Simulation summary

Ba2NiTiO5 (barium nickel titanium oxide) [P4/mmm, no. 123] was studied in r2SCAN+rVV10, where its volume per atom equals 13.3 Å3/atom.